| compound | space group | case | functional | remark | result | measured |
|---|---|---|---|---|---|---|
| Au2CdSnS3Se | Cm | - | HISS | - | theoretical minimum vertical band gap 1.724 eV; directional harmonic mean hole mass ⟨1/m_h*⟩⁻¹ 0.568 mₑ | - |
| cesium sulfide CsS | Immm, No. 71 | - | hybrid DFT (HSE06) | - | theoretical minimum vertical band gap 2.947 eV | - |
| InGa3NP2As | Pmm2, No. 25 | +1.5% equibiaxial strain in (001) | CAM-B3LYP | - | theoretical minimum vertical band gap 3.221 eV | - |
| CsCl-type CsI | Pm-3m | at 2 GPa | SCAN | - | theoretical minimum vertical band gap 4.521 eV | CsI (B2 (CsCl type), Pm-3m): band gap 6.4 eV (at zero pressure) |
| Pb4Zn2Se3Te3 | Cm | - | DFT-LDA | - | theoretical minimum vertical band gap 0.309 eV | - |
| Na4H2O2BrCl | Pm, No. 6 | - | hybrid DFT (HSE06) | - | theoretical minimum vertical band gap 4.889 eV | - |
| MgCdCa2O4 | R3m | - | HISS | - | theoretical minimum vertical band gap 3.707 eV | - |
| vanadium platinum oxide VPtO4 | I41md, No. 109 | - | DFT (r2SCAN) | not the ground state | theoretical minimum vertical band gap 0.734 eV | - |
| BaSrCa2O2Te2 | P3m1 | +2.4% biaxial strain in the (0001) plane | B3PW91 | - | theoretical minimum vertical band gap 3.447 eV | - |
| CuAgCdSnS2Te2 | C2, No. 5 | - | mBJ | - | theoretical minimum vertical band gap 0.327 eV | - |
| hexagonal La2O3 | P-3m1 | +2% uniaxial strain along [1-100] | hybrid DFT (HSE06) | - | theoretical minimum vertical band gap 5.401 eV | La2O3 (C-form, Ia-3): optical gap 5.6 eV (film, onset of strong absorption, UV absorption edge) |
| magnesium zinc oxide Mg3ZnO4 | Cmmm, No. 65 | +1% equibiaxial strain in (001) | DFT (r2SCAN) | - | theoretical minimum vertical band gap 4.139 eV | - |
| MgCdZnO3 | P3m1 | at 5 GPa | PBEsol0 | - | theoretical minimum vertical band gap 2.647 eV | - |
| silver aluminum sulfide AgAlS2 | P-4m2, No. 115 | at 1.5 GPa | r²SCAN+D3(BJ)-ATM | - | theoretical minimum vertical band gap 2.201 eV | AgAlS2 (chalcopyrite, I-42d) at ambient pressure: band gap 3.13 eV |
| sodium cadmium iridium hydride NaCdIrH6 | F-43m, No. 216 | - | HISS+SOC | - | theoretical minimum vertical band gap 5.478 eV | - |
| Mg2ZnAs2 | P3m1 | - | hybrid DFT (HSE06) | - | theoretical minimum vertical band gap 1.460 eV | - |
| Ca3AsIBr2 | P4/mmm, No. 123 | - | TM | - | theoretical minimum vertical band gap 1.479 eV | - |
| RbZnAs | P4/nmm | - | r²SCAN0 | - | theoretical minimum vertical band gap 1.557 eV | - |
| Mg2Cd3Se3Te2 | R3m | -3.6% uniaxial strain along [0001] | B1WC | - | theoretical minimum vertical band gap 1.310 eV | - |
| InGa2BN4 | R3m | - | hybrid DFT (HSE06) | - | theoretical minimum vertical band gap 2.099 eV | - |
| MgHg2Se2Te | Imm2, No. 44 | - | hybrid DFT (HSE06) | - | theoretical minimum vertical band gap 0.840 eV | - |
| Ti3Si4C7 | R3m | - | DFT (PBEsol) | - | theoretical minimum vertical band gap 1.165 eV | - |
| YHBrI | P63mc | -1% uniaxial strain along [0001] | HSE06+D3 | - | theoretical minimum vertical band gap 4.296 eV; strain energy E_s 0.200 meV/atom; axial stress under uniaxial loading (tensile positive) -0.190 GPa | - |
| wurtzite MgSe | - | -1.5% equibiaxial strain in (10-10) | r²SCAN+rVV10 | - | theoretical minimum vertical band gap 3.328 eV | unstrained MgSe (zinc blende, F-43m): band gap 4.05 eV (300 K) |
| Sr2ZnO2ClBr | I4mm | - | PBEsol+U | - | theoretical minimum vertical band gap 3.438 eV | - |
| Mg2Zn3SSe4 | R3m, No. 160 | -0.8% equibiaxial strain in (10-10) | hybrid DFT (HSE06) | - | theoretical minimum vertical band gap 2.648 eV; strain energy E_s 0.959 meV/atom; average in-plane normal stress (+ tensile, − compressive) -0.814 GPa | - |
| CsRb2MgBr5 | Immm | +0.75% biaxial strain in the (100) plane | hybrid DFT (HSE06) | - | theoretical minimum vertical band gap 4.982 eV | - |
| In2Al5As4P3 | R3m, No. 160 | +1% equibiaxial strain in (0001) | PBE0+SOC | - | theoretical minimum vertical band gap 2.441 eV | - |
| indium aluminum phosphide InAlP2 | P-4m2, No. 115 | - | hybrid DFT (HSE06) | - | theoretical minimum vertical band gap 2.163 eV | Al0.5In0.5P (alloy, F-43m): smallest direct gap 2.61 eV (film, 6e+17 carriers per cm³, p-type cladding layer in laser structure, photoreflectance) |
| MoSeTe | Pm, No. 6 | - | r²SCAN+D3(BJ) | - | theoretical minimum vertical band gap 1.290 eV | - |
| Mg2CdHgZnSe5 | Cm | - | rMS-RPBEl | - | theoretical minimum vertical band gap 1.326 eV | - |
| GeSi2 | P3m1, No. 156 | -2.4% strain applied along the [0001] axis | GLLB-SC | - | theoretical minimum vertical band gap 1.358 eV | - |